| Formula | Case | Method | Remark | Activation barrier from the adsorbed reactant [eV] | Energy of the transition state relative to the gas-phase reactant [eV] |
|---|---|---|---|---|---|
| reaction CoCp(CO)2* → Co(CO)2* + (Cp)* on Co/Si-terminated CoSi(100) precovered with 5.1 I per nm² | 1.56 nm² cell | optB88-vdW//rev-vdW-DF2 | the same calculation in rev-vdW-DF2 missed its lab check on clean surfaces' barriers; DFT didn't follow the whole path | 1.43 | 0.82 |